Calculated properties

r2SCAN meta-GGA run on ZnS [P3m1], +1.6% biaxial strain in the (0001) plane finished: ε(0) = 8.8; vs experimental value: unstrained ZnS (phase not stated): static permittivity = 8.3 (300 K)
DFT (PBEsol) run on Y2GeO5 [Cmc21] finished: ε(0) = 14.2